Calculated properties

According to DFT-r2SCAN, monoclinic As1 Pb2 Sb3 Sn2 (No. 5) (lattice fixed to that of Cd2Sn2AsSb3) has a density of states within about 0.2 eV of the Fermi level of 0.241 states/eV per atom.
According to DFT-r2SCAN, monoclinic Ca2 N2 Ni1 (No. 12) (+0.5% uniaxial strain parallel to [010]) has a density of states within about 0.2 eV of the Fermi level of 0.245 states/eV per atom.
At the r²SCAN+rVV10 level, Hf2B3 (Cmcm) shows a density of states within about 0.2 eV of the Fermi level of 0.263 states/eV per atom.
At the DFT-r2SCAN level, Y3Sc3RhPbSi (P-6) (-3.6% biaxial strain in the (0001) plane, other dimensions held) (remark: doubtful: the average over energy may be far from the value at the Fermi level itself, and can even change the other way) shows a density of states within about 0.2 eV of the Fermi level of 0.939 states/eV per atom.
According to DFT-r2SCAN, trigonal C4 Si1 Ta2 Ti1 (No. 156) (+2% equibiaxial strain in (10-10), other strain components zero) has a density of states within about 0.2 eV of the Fermi level of 0.474 states/eV per atom, an energy relative to the unstrained cell of 14.11 meV/atom and a mean in-plane stress, positive in tension of 8.412 GPa.
According to rVV10, cubic As3 Bi1 Pu4 (No. 221) has a density of states within about 0.2 eV of the Fermi level of 2.513 states/eV per atom, a spin polarisation near the Fermi level of 99.12 % and a largest spin moment on one atom of 4.842 μB.
According to DFT-r2SCAN, orthorhombic Ga5 Mn3 (No. 47) has a density of states within about 0.2 eV of the Fermi level of 0.469 states/eV per atom, a spin polarisation near the Fermi level of -11.60 % and a largest spin moment on one atom of 3.513 μB.
According to DFT-r2SCAN, Ba2CuOsO6 (I4/m) has a density of states within about 0.2 eV of the Fermi level of 0.635 states/eV per atom, a spin polarisation near the Fermi level of 60.93 % and a largest spin moment on one atom of 1.154 μB.
According to vdW-DF-C09, trigonal Ga2 La1 Mg1 Ni2 (No. 164) (+1.6% (0001) biaxial strain) has a density of states within about 0.2 eV of the Fermi level of 0.635 states/eV per atom, an energy relative to the unstrained cell of 5.805 meV/atom and a mean in-plane stress, positive in tension of 3.241 GPa.
At the DFT-PBEsol level, Sc2FeGa4Ge2 (I4/mmm) shows a density of states within about 0.2 eV of the Fermi level of 0.398 states/eV per atom, a shear modulus (Hill average) of 47.20 GPa, a Young's modulus (Hill average) of 122.2 GPa, an elastic constant C11 of 167.6 GPa, an elastic constant C12 of 47.54 GPa and an elastic constant C13 of 70.81 GPa.
According to SCAN, tetragonal Cu1 P2 Zr1 (No. 129) has a density of states within about 0.2 eV of the Fermi level of 0.311 states/eV per atom.
According to r²SCAN+rVV10, monoclinic Re1 S1 Se3 Sn1 (No. 6) has a density of states within about 0.2 eV of the Fermi level of 0.456 states/eV per atom and a spin polarisation near the Fermi level of 8.46 %.
According to DFT-r2SCAN, orthorhombic Cu1 Ga1 Mg6 (No. 38) (+0.75% shear, axes [100] and [010]) (remark: doubtful: the k-mesh, or the interpolation on it, may be too coarse) has a density of states within about 0.2 eV of the Fermi level of 0.265 states/eV per atom.
At the DFT-r2SCAN level, tetragonal Al2 Au5 Ca2 (No. 123) (+1% (100) biaxial strain) (remark: doubtful) shows a density of states within about 0.2 eV of the Fermi level of 0.413 states/eV per atom.
According to LDA (VWN), WNi7 (Fm-3m) has a density of states within about 0.2 eV of the Fermi level of 1.136 states/eV per atom.
At the DFT-r2SCAN level, orthorhombic C1 N3 Ti2 V2 (No. 65) (+3.6% uniaxial strain parallel to [001]) shows a density of states within about 0.2 eV of the Fermi level of 0.468 states/eV per atom, an energy relative to the unstrained cell of 16.65 meV/atom and a uniaxial stress, positive in tension of 15.70 GPa.
According to DFT-HSE06, Ce2Ir3PdSi4 (P-4m2) (at 10 GPa) has a density of states within about 0.2 eV of the Fermi level of 0.414 states/eV per atom, a spin polarisation near the Fermi level of 2.59 % and a largest spin moment on one atom of 0.910 μB.
At the DFT-PBEsol level, CsCl-type RhIn (No. 221) (+1% equibiaxial strain in (110), other strain components zero) shows a density of states within about 0.2 eV of the Fermi level of 0.618 states/eV per atom, a mean Fermi velocity of 3.761 10⁵ m/s, an energy relative to the unstrained cell of 3.566 meV/atom and a mean in-plane stress, positive in tension of 3.623 GPa.
At the SCAN+rVV10 level, orthorhombic Ga2 Mg1 Pt4 Zr1 (No. 38) shows a density of states within about 0.2 eV of the Fermi level of 0.324 states/eV per atom.
According to DFT-r2SCAN, rhombohedral As3 Ga4 In1 Sb2 (No. 160) has a density of states within about 0.2 eV of the Fermi level of 0.021 states/eV per atom.
At the MS-PBEl level, RhAgNiAl5 (P3m1) shows a density of states within about 0.2 eV of the Fermi level of 0.234 states/eV per atom.
According to DFT-HSE06, orthorhombic B4 V1 (No. 71) (lattice fixed to that of NbB4) has a density of states within about 0.2 eV of the Fermi level of 0.289 states/eV per atom.
At the TASK level, orthorhombic Cd2 Hg1 S4 Sn1 (No. 65) (lattice fixed to that of HgPb2SnS4) shows a density of states within about 0.2 eV of the Fermi level of 0.133 states/eV per atom.
At the PBEsol+SOC level, W4AuGeC2 (P-6m2) shows a density of states within about 0.2 eV of the Fermi level of 0.570 states/eV per atom.
According to DFT-PBEsol, Ag4CuNiSn2 (Pm) (+1% uniaxial strain along [100], other dimensions held) has a density of states within about 0.2 eV of the Fermi level of 0.365 states/eV per atom.
At the DFT (LDA) level, hexagonal C1 Ga1 Re2 (No. 194) shows a density of states within about 0.2 eV of the Fermi level of 0.819 states/eV per atom.
At the MS-B86bl level, tetragonal Ir3 Ni2 (No. 139) shows a density of states within about 0.2 eV of the Fermi level of 1.118 states/eV per atom.
According to DFT-PBEsol, tetragonal Al1 Pb1 Ta4 (No. 97) has a density of states within about 0.2 eV of the Fermi level of 0.768 states/eV per atom.
According to WC, RuGa2Al6 (P-62m) has a density of states within about 0.2 eV of the Fermi level of 0.276 states/eV per atom.
According to TM, cubic Co2 W1 (No. 227) (spin polarization neglected) has a density of states within about 0.2 eV of the Fermi level of 1.599 states/eV per atom.
At the DFT (LDA) level, trigonal Ag1 Cu2 Ru3 (No. 156) shows a density of states within about 0.2 eV of the Fermi level of 1.063 states/eV per atom.
According to DFT-r2SCAN, tetragonal Cr2 Fe1 Ni3 (No. 123) has a density of states within about 0.2 eV of the Fermi level of 0.752 states/eV per atom, a spin polarisation near the Fermi level of 24.38 % and a largest spin moment on one atom of 2.818 μB.